Calculated properties

In2O3:Pb (Ia-3, [Pb] = 9.5×10²⁰ cm⁻³, 3.12% of In sites), periodic array of neutral dopants, site beside 6 O, at the undoped r2SCAN lattice, site symmetry 2 by r2SCAN meta-GGA (remark: not checked against measurements; another form is close in energy, and other methods may prefer it) => ratio of linear lattice strain to dopant concentration, ε/N 2.70 Å³, calculated E_g(strained) − E_g(unstrained) for the dopant-induced lattice strain alone -0.044 eV
amorphous Ta3N5, reaction Ta-N + CH3OH → Ta-OCH3 + H-N of one molecule with one Ta-N bond, at one 2.2 Å bond picked as typical, with the attacked Ta bonded to 6 N, and the leaving N to 4 Ta at angles of 97°, 112° and 122° to the bond by r2SCAN on r2SCAN+rVV10 geometries (remark: the same calculation in r2SCAN+rVV10 missed its lab check on reaction energies; a learned potential made the glass; other bonds change too; the search is unsure in glasses with a metal; the molecule splits at another bond first) => Δ_rE relative to the infinitely separated molecule and glass, negative if exoergic 4.43 eV
glassy InGaZnO4, reaction Ga-O + CH3OH → Ga-OCH3 + H-O of one molecule with one Ga-O bond, lowest found in a search over such bonds by PBE0-D3(BJ) on r2SCAN+rVV10 geometries (remark: barely checked against measurements; a learned potential made the glass; probably about 0.2 eV too low, to judge by coupled cluster on molecules; the search is unsure in glasses with a metal; the molecule may have easier ways to react) => transition state energy E_TS (referenced to the free gas and pristine glass) 0.73 eV
amorphous InGaO_x (In/Ga = 3/1), O atom (bonded to 4 In; 3.19 Å from the defect) at an O vacancy holding one H (charge +1; as H on metal; the missing O was bonded to 3 In; nearest metals In at 2.2 Å, In at 2.5 Å, In at 2.6 Å, In at 2.8 Å and Ga at 3.0 Å) by LAK on r2SCAN geometries (remark: such values missed their lab check; a learned potential made the glass) => C_Q(¹⁷O) 2.68 MHz
zinc-blende GaAs in F-43m, Si on As's site next to a vacancy of As, in its lowest form at each charge by DD-r2SCAN => algebraically smallest eigenvalue of P_ij, the elastic dipole tensor, in the 0 charge state (positive if the crystal expands) -11.2 eV, intermediate principal elastic dipole component, charge 0 (sign convention: positive = expansive) -1.9 eV, largest principal value of the elastic dipole tensor in charge state 0 (positive for lattice expansion) -0.1 eV
HfO2 in the orthorhombic Pbcn structure with 3.12% Si and 3.12% Sn substitution on the cation sublattice, stress-free, one quasi-random Hf30SiSnO64 cell by r2SCAN meta-GGA (remark: not checked against measurements) => shortest pseudocubic lattice parameter 4.883 Å, intermediate pseudo-cubic cell parameter 5.192 Å, longest pseudocubic lattice constant 5.708 Å
cubic Y2O3, Si–vacancy complex (Si_Y–v_O), charge +2, spin 1/2, on the Y site with 6 O at a mean 2.28 Å, about C1 symmetry, nucleus: Y with 5 O at 2.19 to 2.46 Å, with the most spin by DD-PBE0 on HSE06 geometries => N↑ − N↓ in the atom's Voronoi cell 0.233 electrons
aluminum arsenide AlAs in F-43m, Al vacancy at the Al core of the 30° Shockley partial, Burgers vector 1/6⟨112⟩, line along ⟨110⟩, glide plane (111), core structure: glide set, with its core atoms paired along the line, one defect per 16.1 Å of line by r2SCAN meta-GGA => distance of the lowest-energy site from the dislocation core centre, charge state +1 0.6 Å, Voronoi excess volume, before segregation, of its most favourable core site at charge +1 1.9 %
gaseous Ga(tBu), name: (tert-butyl)gallium by binary-encounter-Bethe (BEB) theory on G0W0 levels//ωB97X-D3(BJ) (remark: not checked against measurements) => ⟨σ_ion v⟩ for Maxwellian electrons at kT_e = 2 eV 9.4e-16 m³/s, ⟨σ_ion v⟩ for Maxwellian electrons at kT_e = 3 eV 5.3e-15 m³/s, ⟨σ_ion v⟩ for Maxwellian electrons at kT_e = 5 eV 2.7e-14 m³/s, ⟨σ_ion v⟩ for Maxwellian electrons at kT_e = 10 eV 1.2e-13 m³/s
decomposition of SiH3N(CH3)2* to N(CH3)2* + SiH3* on Si-covered Ru/Si-terminated RuSi(110) (CsCl structure type) at 14.4 Si/nm², 0.97 nm² cell by optB88-vdW//rev-vdW-DF2 (remark: not checked against measurements; the surface itself rearranges) => reaction energy with each species adsorbed separately -0.37 eV
glassy GeO2, one NH3 molecule, at one cell's lowest site, centred 2.35 Å from the nearest atom of the undisturbed glass, closest contact N to Ge 2.09 Å, at rest by r2SCAN+rVV10 (remark: a learned potential made the glass) => highest harmonic eigenfrequency of the guest with the glass immobilised 3510 cm⁻¹, 2nd highest harmonic eigenfrequency of the guest with the glass immobilised 3470 cm⁻¹, harmonic vibrational frequency of the guest's 3rd highest mode with the glass atoms frozen 3380 cm⁻¹, 4th highest harmonic frequency from the guest-only partial Hessian 1630 cm⁻¹, 5th highest harmonic frequency from the guest-only partial Hessian 1610 cm⁻¹, 6th highest harmonic frequency from the guest-only partial Hessian 1270 cm⁻¹
gas-phase ligand-exchange TS for ZnCl2 + SiH2I2 → ZnClI + SiH2ClI, singlet path by ωB97X-D3(BJ) => length of the breaking Zn–Cl bond 2.31 Å, Mayer bond order (MBO) of the Zn–Cl bond being broken 0.56, length of the breaking Si–I bond 2.75 Å, Mayer bond order (MBO) of the Si–I bond being broken 0.65, length of the forming Zn–I bond 2.52 Å, BO_Mayer(Zn–I) of the forming bond 0.77
amorphous Si3N4 with surface concentrations [F] = 4.3 nm⁻² and [NH] = 4.3 nm⁻², etch step H(g) → H (on the site's neighbour N), with the surface's Si-N parted (the first reaction of H• near the Si-N back bond of (*N)2SiF2; once the site has reacted with 1 HF), near the site: one N that starts bonded to Si at 1.72, Si at 1.74 and Si at 1.77 Å, 1.16 nm² cell by r2SCAN+rVV10 (remark: one patch of a glass that a learned potential made; one site of one small amorphous model; the surface is metastable, as it has a lower form) => ZPE correction to the activation energy from the adsorbed state 0.08 eV, ΔZPE (separated reactants → TS) 0.11 eV, ΔZPE_ads (before reaction) 0.03 eV
glassy MgSiO3, reaction Si-O + HBr → Si-Br + H-O of one molecule with one Si-O bond, at one 1.61 Å bond picked as typical, with the attacked Si bonded to 4 O, and the leaving O to 1 Si and 2 Mg at angles of 112° and 125° to the bond by PBE0-D3(BJ) on r2SCAN+rVV10 geometries (remark: a learned potential made the glass) => calculated band gap E_g at Γ of the pristine host (no molecule present) 5.89 eV
interstitial O near the interface of SiO2 on the polar faces of 4H-SiC (model 3), 0.7 Å into the amorphous SiO2 from interface 1, the Si face, (0001), of 4H-SiC against SiO2, bonded to 1 C + 1 Si at charge +2, bonded to 2 Si at charge -2, Fermi level at the VBM of 4H-SiC, against O2 molecules by HISS (remark: one site in one model; not checked against measurements) => ΔH_f (q = +2) -5.37 eV, ΔH_f (q = +1) -4.44 eV, ΔH_f (q = 0) -3.86 eV, ΔH_f (q = -2) 4.30 eV
gaseous LaCl, name: lanthanum monochloride by binary-encounter-Bethe (BEB) theory on G0W0 levels//ωB97X-D3(BJ) (remark: not checked against measurements; a ground state's spin is unsure; spin-contaminated) => ⟨σ_ion v⟩ for Maxwellian electrons at kT_e = 2 eV 4.2e-15 m³/s, ⟨σ_ion v⟩ for Maxwellian electrons at kT_e = 3 eV 1.5e-14 m³/s, ⟨σ_ion v⟩ for Maxwellian electrons at kT_e = 5 eV 4.9e-14 m³/s, ⟨σ_ion v⟩ for Maxwellian electrons at kT_e = 10 eV 1.4e-13 m³/s
OH-terminated α-cristobalite SiO2(101) bearing 4.9 single Si–OH groups per square nanometer, C atom (in C8H23OSb2Si2; bonded to 3 H and C) of the adsorbed product of the step O-Sb(OEt)2* + Sb(SiMe3)3 → O-Sb(OEt)(Sb(SiMe3)2)* + SiMe3(OEt) (earlier: Sb(OEt)3 binds at O-H and loses OEt as EtOH), coverage 0.61 per nm² by r2SCAN ΔSCF on r2SCAN+rVV10 geometries (remark: not checked against measurements; the product may have lower forms) => initial-state part of the C 1s shift (relative to C bonded to 3 H and C in gaseous Sb(OEt)3) 0.62 eV
interstitial H near the interface of SiO2 on relaxed Si0.25Ge0.75(001), 1.0 Å into the amorphous SiO2 from interface 2, bonded to 1 Ge + 1 Si at charge +1, bonded to 1 Si at charge -1 by HSE06 hybrid DFT (remark: one site in one model; a metastable level; its depth differs with its charge; this method missed its lab check) => ε(0/-1) − E_VBM, Si0.25Ge0.75 0.42 eV, thermodynamic transition level (0/-1), energy below the conduction band edge of Si0.25Ge0.75 0.41 eV, 0/-1 trap level above the valence band edge of amorphous SiO2 4.80 eV, energy from the 0/-1 transition level up to the amorphous SiO2 CBM 2.67 eV
Nb4N3 in I4/mmm, B migration by the interstitial mechanism, on the way B takes a site of N and pushes that atom out by RPBE on rescaled r2SCAN geometries (remark: not checked against measurements; a lower path may have been missed) => 3D migration energy barrier E_m without zero-point correction 4.52 eV, energy barrier to diffusion in 3D with zero-point vibrational energy from r2SCAN 4.49 eV
wurtzite AlN, substitutional Pd impurity at the Al site, charge -1, spin 1, about Cs symmetry, nucleus: N with 3 Al at 1.84 to 1.85 Å and 1 Pd at 2.13 Å, 2.13 Å from the atom with the most spin, mean of 2 alike by PBEsol on HSE06 geometries => isotropic hyperfine parameter A_iso of ¹⁴N 9.14 MHz, ¹⁴N anisotropic hyperfine constant b (A∥ = a + 2b) 4.94 MHz, e²Qq/h (¹⁴N) 2.09 MHz, N↑ − N↓ in the atom's Voronoi cell 0.227 electrons
single Ga_Si defect in the first atomic layer of TiSi(210) (Si/Ti termination), axes b < c < a by r2SCAN+rVV10 on rescaled rev-vdW-DF2 geometries (remark: the same calculation in rev-vdW-DF2 missed its lab check on pure metals) => E_form(Ga_Si) with respect to GaH3(g) − 3/2 H2(g) and solid Si -0.96 eV, ΔE_seg (this site minus the equivalent site at 5.0 Å depth) 0.03 eV
amorphous InGaO_x (In/Ga = 1/2), H atom (of a hydroxyl; nearest O at 0.987 and 1.59 Å; its O has Ga at 2.00 Å (which has 5 O), Ga at 2.14 Å (6 O), In at 2.32 Å (5 O)) at interstitial H (charge -1; as a hydroxyl; nearest metals Ga at 2.5 Å, Ga at 2.5 Å, Ga at 2.5 Å, Ga at 2.6 Å and In at 2.8 Å) by HSE06 on r2SCAN geometries (remark: such values missed their lab check, which had only other elements; a learned potential made the glass; metals trap two of the electrons, and in HSE06 such forms are almost never as stable as charge +1; includes a lasting rearrangement of the glass) => electric quadrupole coupling constant C_Q of the ²H nucleus 0.218 MHz, quadrupolar asymmetry 0.03
tantalum silicide Ta2Si in I4/mcm, free-standing 0.85 nm diameter [001] nanowire, 18 atoms per repeat, as Ta12Si6 by RPBE on rescaled r2SCAN geometries (remark: not checked against measurements) => energy ΔE above the bulk crystalline phase (T = 0 K) 1.373 eV/atom, (E − E_bulk)/A at 0 K (A the nominal surface area) 2.87 J/m2
beta-Ga2O3 (010) (clean surface), N atom (bonded to 2 C and Hf, and to Ga of the surface; N-C 1.47 to 1.48 Å, N-Hf 2.51 Å, N-surface Ga 1.94 Å; one of 2 alike) of intact adsorbed HfCp(NMe2)3, coverage 0.73 per nm² by r2SCAN ΔSCF on r2SCAN+rVV10 geometries (remark: its lab check passed, but had no case like this; the surface is metastable, as it has a lower form; partly dissociated, with a bond stretched by over 18%; a bond of the surface opens) => N 1s BE (vs. E_vac of the adsorbate-free surface, one-point calibration to experiment) 404.40 eV